Computed values

[a fit to the RPA's screening (on r2SCAN's bands)] brownmillerite Sr₂ScGaO₅: inverse range of the screening = 1.39 Å⁻¹
[a fit to the RPA's screening (on r2SCAN's bands)] LiBe2GaSe4 (space group I-42m): inverse range of the screening = 1.22 Å⁻¹
[a fit to the RPA's screening (on r2SCAN's bands)] Cu₂ZnGaAlSe₅ (space group P1): inverse range of the screening = 1.22 Å⁻¹
[a fit to the RPA's screening (on r2SCAN's bands)] ZnSiAs₂ (space group P-42c): inverse range of the screening = 1.22 Å⁻¹